Computed values

formula  space group  system  method  remark  result
Si0.5Ge0.5(100)-(2×1), with one Cl on each dimer atom  -  O atom (bonded to Ru, and to Si of the surface; one of 2 alike) of intact adsorbed RuO4, coverage 0.82 per nm²  HSE06 ΔSCF on r2SCAN+rVV10 geometries  not checked against measurements; one random arrangement of the alloy; at best metastable, as a reacted form is lower; a bond of the surface opens; less sure, as electrons probably drifted into a level that the hole pulls down  O 1s core-level shift (CLS) from the line of O bound to Ru in gas-phase RuO4 -2.77 eV
4H-silicon carbide  -  O-Sc pair (O_C–Sc_Si), 4H polytype, charge 0, spin 1/2, on the hexagonal site of C and the quasi-cubic site of Si, about C1 symmetry, nucleus: Si with 4 C at 1.87 to 1.89 Å, 2.92 Å from the atom with the most spin  r2SCAN on HSE06 geometries  -  atomic spin population (Voronoi partitioning) 0.029 electrons
Si(SiH3)3-H + H2O2 reaction (aqueous Si-H oxidation, cluster model of Si)  -  no further explicit waters, etchant at 1 mol/L, one-step oxidation  ωB97M-V/SMD//B3LYP-D4  this method missed its lab check; a closed shell was kept, though an open one is lower; probably too high, as this functional overestimates saddles with a long O-O bond  free-energy barrier relative to infinitely separated reactants, Si-O forms, H-O forms, Si-H breaks, O-O breaks, H transfer, 25 °C 185.0 kJ mol⁻¹
C  Fd-3m  vanadium (V, which isn't a vacancy) on C's site, charge +1, atom: C with 3 C at 1.54 Å and 1 V at 2.07 Å, 2.1 Å from the defect  PBEsol ΔSCF on r2SCAN geometries  such values missed their lab check; one k-point can split like atoms by about 0.3 eV  change in carbon 1s binding energy from its perfect-crystal value -0.57 eV
h-boron nitride  -  N monovacancy, net spin 1 μB at charge 0 and 0 μB at charge -1  r2SCAN + one-dimensional multiphonon theory with HSE06 coupling  such values missed their lab check badly, and real capture can be far faster  electron trapping cross-section at room temperature, direct multiphonon mechanism, trap charge 0 before capture 5.3e-16 cm²
amorphous Ga-Zn oxide (Ga:Zn = 1:1)  -  Ga atom (bonded to 4 O; 3.38 Å from the defect) at an O vacancy (charge +2; the missing O was bonded to 1 Ga and 2 Zn; nearest metals Zn at 2.5 Å, Zn at 2.5 Å, Ga at 2.8 Å, Ga at 3.1 Å and Ga at 3.4 Å)  r2SCAN meta-GGA  such values missed their lab check; a learned potential made the glass; includes a lasting rearrangement of the glass  ⁷¹Ga QCC (C_Q) 12.7 MHz; asymmetry parameter η of the electric field gradient tensor 0.56
elementary step *O2 → 2 *O on Ir(211) in the presence of 1.6 adsorbed EtCp per nm²  -  1.82 nm² cell  rev-vdW-DF2  this method missed its lab check on clean surfaces' barriers; no saddle was found on the path  E_max(proposed path) − E(separately adsorbed products) 2.70 eV; apparent activation energy along the proposed path, relative to the reactant in the gas phase -2.67 eV
tetragonal (P42/nmc) Hf0.5Zr0.5O2 with La on 12.5% of the cation sites and compensating vacancies on 3.12% of the O sites  -  clamped to the polar phase's (001) plane at +2% biaxial strain, in its own lowest orientation, one quasi-random Hf14Zr14La4O62 cell  HSE06 on r2SCAN+rVV10 geometries  the same calculation in r2SCAN+rVV10 missed its lab check; the polar phase is strongly distorted; the tetragonal cell is distorted, and is tetragonal only on average  energy difference from the polar Pca2_1 film, E − E_film(Pca2_1) 1.7 meV per formula unit
paired Nb_Mo and F_S substitutionals at adjacent sites in free-standing monolayer 2H-MoS2  -  -  HSE06 hybrid DFT  such sites, shapes and spins missed their lab check  atomic charge of Nb by Bader partitioning, total charge -1 1.80 e; separation between the F atom and its closest neighbour, Mo, for q = -1 2.13 angstrom; atomic charge of F by Bader partitioning, total charge -1 -0.75 e
[Ag(C3H3O4)(H2O)2] dissolved in water  -  distorted T-shaped, singlet, ligand bound by 1 carboxyl O, protonated at carboxyl O; ligand, in any protonation state: malonate  ωB97M-V/SMD//B3LYP-D4 with no outer waters  -  partial charge on Ag from IAO population analysis 0.74 e; intrinsic atomic orbital charge on the malonate ligand -0.86 e; IAO charge per coordinated H2O (avg.) 0.06 e; q_IAO(most positive H) 0.432 e
Pt(CH2CHCH2)2 adsorbed on Si-terminated PtSi(011) (axes b < a < c) precovered with 5.7 I per nm²  -  1.58 nm² cell  r2SCAN+rVV10//rev-vdW-DF2  the same calculation in rev-vdW-DF2 missed its lab check on clean surfaces; the surface itself rearranges; the layer rearranges into a higher form than its reference, and a lower one may exist; an adsorbed state may be short-lived  binding energy to the surface (negative if bound) -0.83 eV; change in adsorption energy relative to the clean surface (positive = weaker binding) 3.63 eV
F/Si(100)-(2×1) (two F per dimer, one on each atom)  -  one impact of a neutral 35 eV Ar atom, incident along the normal, aimed at a point 0.1 Å from the highest atom, which is F, on a line that passes 0.11 Å from F 1.5 Å above the top and 0.60 Å from Si at the top, slab at 0 K  r2SCAN meta-GGA  not checked against measurements; a longer run might end differently; one trajectory, not a mean  residual energy change ΔE (relaxed slab and departed species at rest minus unperturbed slab and free projectile) 3.28 eV
Cl loss from SiHCl3* to give SiHCl2* and Cl* on the Si-terminated (110) facet of Mo3Si already carrying 8.9 Si adatoms per nm²  -  1.35 nm² cell  harmonic transition-state theory on r2SCAN+rVV10//rev-vdW-DF2  the same calculation in rev-vdW-DF2 missed its lab check on clean surfaces' barriers  decadic logarithm of the forward rate coefficient in s⁻¹ at 200 °C 4.0; decadic logarithm of the forward rate coefficient in s⁻¹ at 300 °C 5.3; decadic logarithm of the forward rate coefficient in s⁻¹ at 400 °C 6.3; log₁₀(k_−1/s⁻¹), reverse step, per site with θ = 1 for each reacting adsorbate, T = 300 °C -3.6; log10 of the reactive sticking coefficient at 300 °C -6.8
tantalum disilicide  P6_222  O bound to the Ta vacancy, O next to 3 Si, including the vacancy's formation, O taken from H2O with release of H2, removed Ta referred to the pure element  RPBE on rescaled r2SCAN geometries  not checked against measurements  solution energy E_sol excluding zero-point energy 4.02 eV; ZPE-corrected solution energy (ZPE from r2SCAN) 3.81 eV
amorphous 2:3:1 indium-gallium-zinc oxide  -  O atom (bonded to 2 Ga and 1 Zn at 1.84 to 1.99 Å), defect-free, quenched sample 7  r2SCAN with semicore states  such values missed their lab check; a learned potential made the glass  ¹⁷O NMR quadrupolar coupling parameter C_Q 4.14 MHz
initially clean rutile GeO2(110) with 1.9 adsorbed HBr molecules per nm²  -  removal of one surface atom as H2O(g), 1.07 nm² cell  HSE06//r2SCAN+rVV10  not checked against measurements; an upper bound; sensitive to the slab's thickness  minimum removal energy over the sites sampled, any ligands coming from the surface 3.85 eV
bixbyite indium oxide  Ia-3  Ga-Zn pair (Ga_In–Zn_In), charge -1, on the In site with 6 O at 2.18 Å and the In site with 6 O at 2.13 to 2.23 Å, atom: O with 1 Ga at 1.99 Å, 2 In at 2.12 to 2.19 Å and 1 Zn at 2.30 Å, 2.0 Å from the defect  r2SCAN meta-GGA  -  ground-state Bader charge of O -1.28 e; change in O Bader charge relative to the perfect crystal 0.01 e
TaN  P-62m  Sn migration by the interstitial mechanism  PBEsol on r2SCAN geometries  not checked against measurements  Em along [001] 3.21 eV; upper bound on the migration barrier for three-dimensional diffusion 3.98 eV
the gas-phase oxidative addition CuI + H2O → CuH(OH)I  -  -  ωB97X-D3(BJ)  a species has a lower, rearranged form; a species is a high-lying triplet, not what would really form  distance in the product between the formerly bonded O and H atoms 3.29 angstrom; residual O···H Mayer bond order in the product after cleavage of that bond 0.02; r(Cu–O) for the bond formed in the product 1.77 angstrom; Mayer bond index for the Cu-O bond formed in the product 0.97; r(Cu–H) for the bond formed in the product 1.64 angstrom; Mayer bond index for the Cu-H bond formed in the product 0.60
indium phosphide  -  Cd-Se pair (Cd_In–Se_P), in its lowest form at each charge  DD-r2SCAN  -  lowest principal elastic dipole moment at charge 0 (positive sign: defect expands the lattice) 2.5 eV; intermediate principal elastic dipole component, charge 0 (sign convention: positive = expansive) 3.1 eV; highest principal component of the elastic dipole tensor, P_max (charge state 0, positive for expansion of the host) 3.1 eV
amorphous LaAlO3  -  reaction Al-O + H2O → Al-OH + H-O of one molecule with one Al-O bond, at one 1.78 Å bond picked as typical, with the attacked Al bonded to 4 O, and the leaving O to 2 Al and 1 La at angles of 114° and 122° to the bond  r2SCAN on r2SCAN+rVV10 geometries  barely checked against measurements; a learned potential made the glass; probably about 0.2 eV too low, to judge by coupled cluster on molecules; the search is unsure in glasses with a metal  ΔE‡ (relative to the separated gas molecule and glass) 1.35 eV
gas-phase dissociative ionization e⁻ + GeCl2(NMe2)2 → GeCl2(NMe2) + NMe2⁺ (rearranged) + 2 e⁻  -  -  r2SCAN-D4//ωB97X-D3(BJ)  not checked against measurements  thermodynamic threshold (T = 0 K) 8.60 eV
amorphous Si3N4 slab bearing 4.3 NH2 and 4.3 NH per square nanometer of surface  -  etch step (*N)2Si(OH)2 + H2O(g) → (*N)Si(OH)3 + *NH (H2O breaking the Si-N back bond, with a neighbouring group of the surface as the proton's relay; once the site has reacted with 1 H2O), at the Si that starts bonded to O at 1.65, O at 1.66, N at 1.74 and N at 1.74 Å, whose 1.74 Å bond breaks, 1.16 nm² cell  HSE06-D3(BJ)//r2SCAN+rVV10  r2SCAN+rVV10 missed its lab check on barriers; its edge-sharing tetrahedra may be unusually reactive; one patch of a glass that a learned potential made; one site of one small amorphous model; the surface is metastable, as it has a lower form  activation energy from the adsorbed state 1.44 eV; ETS (relative to separated reactants) 0.74 eV; reverse barrier 1.69 eV; Ea,overall (largest value of later-state energy minus earlier-state energy) 1.44 eV
Al(CH3CH(CH2)CH3) adsorbed on Al/Cu-terminated η2-CuAl(001) (axes b < c < a)  -  -  optB88-vdW//rev-vdW-DF2  the same calculation in rev-vdW-DF2 missed its lab check  reaction energy of formation from solid aluminum, gaseous CH4 and gaseous H2 1.88 eV